## a-InGaZnO$_{4}$ (low density, 5.53 g/cc), O atom (bonded to 1 In and 2 Ga at 1.83 to 2.20 Å), defect-free, quenched sample 5
r²SCAN with semicore states results
remark: such values missed their lab check; a learned potential made the glass
¹⁷O quadrupole coupling C_Q (eQV_zz/h): 5.87 MHz